First-principles data

formula & space group & system & functional & density of states within about 0.2 eV of the Fermi level [states/eV per atom] \\
\hline
(010)-oriented monoclinic Ca$_2$Cu$_2$Ga surface & C2/c, #15 & film thickness 8.3 Å & DFT (PBEsol) & 0.636 \\